Calculated properties

| crystal | space group | case | method | surface energy [J/m2] |
|---|---|---|---|---|
| LaPdIn2 | Cmcm | (001) surface, ending in In over LaPd | r2SCAN meta-GGA | 1.06 |
| Zn2AuCa5 (101) surface | I4/mcm | terminated by half a layer of Ca over Ca and Zn | r2SCAN meta-GGA | 0.69 |
| AlW2V (100) surface | Ama2 | terminated by half a layer of W over VWAl | r2SCAN meta-GGA | 3.10 |
| Cu2CsBr3 (010) surface | Cmcm | terminated by Cs over Br | r2SCAN+rVV10 | 0.19 |
| UP4S12 (110) surface | I41/a | terminated by half a layer of S over half a layer of S, S, P, P, S, S, S, U, S, S, S, P, P, S and 2 S | r2SCAN+rVV10 | 0.31 |
| NiPt2Ge (111) surface | Fmmm | terminated by Pt over PtGe | r2SCAN meta-GGA | 1.53 |
| spherocobaltite (CoCO3) | - | (10-10) surface plane, terminated by O over CoCO | r2SCAN+U | 0.91 |
| LaC6N9 (010) surface | Cmcm | terminated by N over 2 C | r2SCAN meta-GGA | 0.08 |
| NiSrF6 (10-10) surface | R-3m | terminated by F (out of 3 F) over 2 F (out of 3 F) and SrNi | r2SCAN+U | 0.34 |
| Ag2BaTe2 (210) surface | Pnma | terminated by 2 Ag over Ba | r2SCAN+rVV10 | 0.55 |
| hexagonal MnNiGe | P63/mmc | (0001) surface, ending in half a plane of Mn over NiGe | r2SCAN meta-GGA | 1.25 |
| K2Na3SiP3 | Pnma | (100) surface, ending in K over Na | r2SCAN+rVV10 | 0.43 |
| AgMnP2O8 (10-1) surface | C2/m | terminated by O over O and 2 O | r2SCAN meta-GGA | 0.65 |
| Cs3B12H12Cl (11-20) surface | R-3m | terminated by half a layer of Cs over 2 H | r2SCAN meta-GGA | 0.19 |
| NdK2P2S7 (001) surface | P21/c | terminated by KS over P | r2SCAN+rVV10 | 0.62 |
| GdScO3 | P63/mmc | (10-10) surface, ending in ScO2 over Gd2O2 | r2SCAN meta-GGA | 1.15 |
| Sn3O4 | P21/c | (100) surface, ending in Sn over O, O, Sn and O | r2SCAN+rVV10 | 0.21 |
| CrRu2Ge (111) surface | Fm-3m | terminated by half a layer of Ge over Ru | r2SCAN meta-GGA | 2.93 |
| B2 PdCa (100) surface | - | terminated by half a layer of Ca over Pd | r2SCAN meta-GGA | 1.23 |
| half-Heusler PdMgSb (100) surface | F-43m | terminated by half a layer of Pd over MgSb | r2SCAN meta-GGA | 1.03 |
| V2Ga2O7 (10-1) surface | C2/c | terminated by 2 O over V (out of GaV), Ga (out of GaV) and O | r2SCAN+U | 0.82 |
| Fe2P2O7 | P-1 | (010) surface, ending in 2 O over Fe | r2SCAN+U | 0.62 |
| Heusler InAg2Tb (110) surface | - | terminated by InAg2Tb over InAg2Tb | r2SCAN meta-GGA | 1.17 |
| orthorhombic WSnO4 (110) surface | - | terminated by O over O, O, W and O | r2SCAN meta-GGA | 0.49 |